Calculated properties

Formula; Symmetry; System; Functional; Remark; Result; expt.
NiNbGe2; P4/nmm, tetragonal; -; r2SCAN meta-GGA; -; "DOS within ~0.2 eV of EF 0.416 states/eV per atom; electron spin polarization in an energy window around EF -30.84 %; highest spin moment of any atom 0.437 μB"; -
Cd4Hg2Se5Te; Cm; neutral Hg vacancy (next to 3 Se and 1 Te), 36-atom cell, from the pure elements; DFT (PBEsol); doubtful; formation enthalpy 1.95 eV; -
Fe4PtNi; Pmmm; (110) surface, 6.2 Å film; HSE06 hybrid DFT; -; magnetization M 2.28 Bohr magnetons per atom; -
BaSr5Ti4O14; Cmmm, orthorhombic; -; r2SCAN meta-GGA; -; conduction-band effective mass 0.65 m_0; -
SbAt3; R-3, rhombohedral; 2D sheet, 3-layer slab; r2SCAN+D3(BJ); -; reciprocal of the direction-averaged inverse hole effective mass 3.314 m_0; -
(100) Al2MoO6 surface; P42/mnm, tetragonal; 9.0 Å thick film; r2SCAN meta-GGA; -; surface energy per unit area 1.29 J/m2; -
Lu4Sc2IrO12; P1; -; r2SCAN+D3(BJ); -; "highest spin moment of any atom 1.363 μB; alloy formation enthalpy from the R-3 parent compounds Sc6IrO12 and Lu6IrO12 5.175 meV atom⁻¹"; -
Cs2MgBrCl3; Immm, orthorhombic; -; HSE06 hybrid DFT; -; ΔHf -2.03 eV atom⁻¹; -
ScMnRuSi2; I-4m2; (100) surface, 3.9 Å film; r2SCAN meta-GGA; -; "DOS within ~0.2 eV of EF 0.541 states/eV per atom; electron spin polarization in an energy window around EF 41.27 %; highest spin moment of any atom 3.908 μB"; -
(010) RbAu2AsS4 surface; I222, orthorhombic; 11.8 Å thick film; HISS; -; conduction band minimum below the vacuum level 3.50 eV; -
In3BiSSeTe4; Cm; -; DFT-LDA; -; average volume per atom 27.8 Å³ per atom; -
Pb2Sn2SeTe3; C2/m; (100) surface, 21.8 Å film; BEEF-vdW; doubtful: it includes the strain energy of another functional's geometry; surface energy per unit area 0.35 J/m2; -
(110) AgAt surface; F-43m, cubic; 11.7 Å thick film; r2SCAN meta-GGA; doubtful: the cells may differ in a second way, such as a distortion that only some of them made, so their differences needn't come from the stated change; IP 5.80 eV; -
AuAlClBr3; -; Se(Br) defect (site 2 of 3) in a sheet, 1/18 substitution; HSE06 hybrid DFT; doubtful; IP 7.52 eV; -
elpasolite Cs2NaLaCl6; Fm-3m, cubic; -; r2SCAN meta-GGA; -; a-axis length 10.98 Å; a = 10.992 Å (elpasolite (cubic K2NaAlF6 type), powder X-ray diffraction)
TaMo5Pt10; Immm; -; EAM (force field); -; average volume per atom 15.6 Å³ per atom; -